DFT results

MgSiO3 (space group C2/m), Cl substituting for O (site 3 of 3), 1 in 18
functional: revPBE+D3(BJ)
computed maximum gap around the Fermi energy: 2.830 eV
computed electronic gap between occupied and empty levels: 0.000 eV
observed: undoped MgSiO3 (enstatite, Pbca): band gap = 8.8 eV (300 K, normal-incidence specular reflectance)

ordered Ga0.75Al0.25Sb (space group P3m1)
functional: DFT (PBE)
computed electronic gap between occupied and empty levels: 0.000 eV

NiPd (space group P-6m2), (11-20) surface plane, slab thickness = 6.6 Å
functional: DFT (PBEsol)
specific surface energy: 1.94 J m-2

CdCl2 (cadmium dichloride) (space group R-3m), 2D form, 3 ML
functional: r2SCAN+D3(BJ)
electron affinity (EA): 3.98 eV